DFT results

r²SCAN predicts that MnRhSi in Pnma, No. 62 has a crystal density of 7.40 g cm⁻³, a formation energy ΔEcp relative to the most competing phases of -86 meV per atom, an atomisation energy per atom of 5.17 eV per atom and an electronic density of states at the Fermi level N(EF) of 0.27 per eV per atom.

r²SCAN, against HSE06's band edges gives Y on Hf's site in tetragonal SrHfO3 in I4/mcm an acceptor ionization energy of 0.94 eV and a deepest defect energy level (above the VBM or below the CBM, whichever is closer) of 0.94 eV.